First-principles data

[G0W0@r²SCAN] lithium beryllium phosphide (LiBeP) (Pnma), start: r²SCAN, carriers: electrons: electron mass by G0W0, in the lightest direction = 0.37 mₑ, electron mass by G0W0, in the heaviest direction = 0.90 mₑ, assured density-of-states mass of the electrons by G0W0 = 2.15 mₑ, complexity factor of the electrons by G0W0 = 9.4, assured complexity factor of the electrons by G0W0 = 8.5